At the DFT-PBEsol level, the (11-20) facet of GeSi2C2Sn (space group P3m1) (d_slab = 3.5 Å) shows an E_vac − E_VBM of 4.7 eV.
At the revPBE level, the (11-20) surface of Zn4S3Se (space group P3m1) (3.8 Å film) shows an E_vac − E_VBM of 6.0 eV.
At the HSE06@PBE level, the (0001) surface of beta-Si3N4 (space group P63/m) (4.4 Å film) shows an E_vac − E_VBM of 6.8 eV.
According to DFT-PBEsol, the (11-20) facet of Li2AlGa2As (space group P3m1) (d_slab = 4.3 Å) has an E_vac − E_VBM of 3.6 eV.
At the DFT-r2SCAN level, the (0001) facet of MgSiO3 ilmenite (d_slab = 13.7 Å) shows an E_vac − E_VBM of 5.2 eV.
At the PBE+D3 level, an isolated sheet of tetragonal AgI (space group P4/nmm) (thickness of 3 layers) shows an E_vac − E_VBM of 5.4 eV.
In experiments on HgSe (F-43m), the ionisation energy is 5.8 eV (photoelectric threshold). According to TPSS, the (110) facet of zinc-blende HgSe (space group F-43m) (d_slab = 6.6 Å) has an E_vac − E_VBM of 5.4 eV.
At the DFT-HSE06 level, a sheet of WTe2 shows an E_vac − E_VBM of 5.0 eV.
At the DFT-r2SCAN level, the (11-20) facet of w-BN (d_slab = 12.7 Å) shows an E_vac − E_VBM of 6.9 eV.
Measurements on CsCl (Pm-3m) find an ionisation energy of 7.71 eV (photoelectric threshold). At the DFT-PBEsol level, the (001) facet of B1 CsCl (d_slab = 6.9 Å) shows an E_vac − E_VBM of 5.8 eV.
According to PBE+D3(BJ), the (11-20) facet of GaAlN2 (space group P3m1) (d_slab = 6.3 Å) has an E_vac − E_VBM of 5.9 eV.
At the DFT-r2SCAN level, the (110) facet of InGa2P3 (space group Cmc2_1) (d_slab = 3.9 Å) shows an E_vac − E_VBM of 5.9 eV.